Calculated properties

crystal & symmetry & method & electron work function [eV] \\
\hline
tetragonal Ga3AuSc4(102) surface & P4/mmm & r2SCAN+rVV10 & 3.75 \\